β-SbO₂ (#15), (001) surface plane, thickness t = 9.1 Å by GGA-PBEsol -> distance between the film's outermost nuclei 8.217 Å
trigonal Te (#152), (0001) surface plane, thickness t = 7.9 Å by GGA-PBEsol -> distance between the film's outermost nuclei 5.592 Å, shortest distance between two atoms 2.901 Å